Computed values

- Zr5Ge2Sb in Fmmm, no. 69, neutral antimony-on-germanium antisite, 32-site supercell, all Δμ = 0 relative to the elemental phases: DFT-HSE06 (remark: doubtful: it includes the strain energy of another functional's geometry) defect formation energy 0.23 eV
- Bi2Sb4SeTe8 in P3m1, no. 156, neutral copper interstitial, 45-site supercell, all Δμ = 0 relative to the elemental phases: HSE06+D3(BJ) (remark: doubtful: it includes the strain energy of another functional's geometry) defect formation energy 0.77 eV
- CuPt5P in P4/mmm, no. 123, neutral copper-on-platinum antisite (11-fold site), 28-site supercell, all Δμ = 0 relative to the elemental phases: PET-OMAD-S (machine-learned potential) defect formation energy 0.15 eV
- RuSc2LiO6 in P21/c, no. 14, neutral ruthenium vacancy defect, 40-site supercell, all Δμ = 0 relative to the elemental phases: vdW-DF2 (remark: not the ground state; doubtful: it includes the strain energy of another functional's geometry) defect formation energy 6.13 eV
- Ga3AlAs4 in Pmm2, neutral Al-on-As antisite (next to 2 Al and 2 Ga), 32-atom cell, from the pure elements: PET-OMat-S (machine-learned potential) defect formation energy 2.80 eV
- Zn3STe2 in C222, no. 21, neutral zinc self-interstitial, 24-site supercell, all Δμ = 0 relative to the elemental phases: r²SCAN+rVV10 defect formation energy 1.97 eV
- Mo2S3Te in P2/m, neutral S vacancy (site 3 of 3), 24-atom cell, from the pure elements: SCAN+rVV10 (remark: doubtful: it includes the strain energy of another functional's geometry) defect formation energy 3.26 eV
- PdMgSrBa in R3m, no. 160, neutral palladium-on-strontium antisite, 28-site supercell, all Δμ = 0 relative to the elemental phases: vdW-DF3-opt1 (remark: doubtful: it includes the strain energy of another functional's geometry) defect formation energy 0.79 eV
- HfNi6Si4 in P-6m2, neutral Ni vacancy (12-fold site), 33-atom cell, from the pure elements: MACE-MPA-0 (machine-learned potential) defect formation energy 1.51 eV
- Si4Sn3Ge in P-43m, neutral Si-on-Ge antisite, 32-atom cell, from the pure elements: DFT (LDA) (remark: doubtful: it includes the strain energy of another functional's geometry) defect formation energy 0.07 eV
- TiFe7 in Im-3m, neutral Fe vacancy (next to 6 Fe and 2 Ti), 32-atom cell, Ti-rich: DFT-r2SCAN (remark: doubtful) defect formation energy 1.64 eV
- Sn5Ge11 in P-4m2, no. 115, neutral tin vacancy defect (site 3 of 3), 32-atom supercell, Sn-rich conditions: DFT-HSE06 (remark: doubtful: it includes the strain energy of another functional's geometry) defect formation energy 2.14 eV